DFT results

According to r2SCAN+rVV10, the etch step Cl2(g) → Cl (on 1 Ge) + Cl (on 1 Si) (Cl2 breaking its Cl-Cl bond) on bare Si0.5Ge0.5(100), with buckled dimers (p(2×2)) (cell area 1.22 nm²) (remark: one random arrangement of the alloy) has a zero-point energy correction to the reaction energy relative to the separated reactants of 0.04 eV.

According to r2SCAN+rVV10, the etch step *IrF3 + *F → IrF4(g) (the Ir is an adatom, and takes F from the terrace) on Ir(111) whose terrace holds 8.8 F atoms per nm² (1.02 nm² supercell) (remark: the open-shell product is less sure) has a ZPVE correction to the reaction energy to the isolated products of -0.02 eV.

According to r2SCAN+rVV10, the etch step *NbBr + *Br → NbBr2(g) (the Nb is an adatom, and takes Br from the terrace) on Nb(110) whose terrace holds 0.8 Br atoms per nm² (1.23 nm² supercell) (remark: the open-shell product is less sure) has a ZPVE correction to the reaction energy to the isolated products of -0.04 eV.

According to r2SCAN+rVV10, the reaction O-SiH2(NHtBu)* + H → O-SiH(NHtBu)* + H2 (hydrogen abstraction by a radical; following O-H* + SiH2(NHtBu)2 → O-SiH2(NHtBu)* + tBuNH2; the grafted Si is bonded to one O of the surface) on OH-terminated α-cristobalite SiO2(101) with 4.9 OH nm⁻² as single silanols (cell area 1.63 nm²) has a ΔZPVE from isolated reactants to isolated products of 0.01 eV.